DFT results

1. Zr2Br3ClI4 [P1]: HSE06+D3 mixing enthalpy with respect to C2/c ZrBr2I2 and C2/c ZrCl2I2 -0.030 meV per atom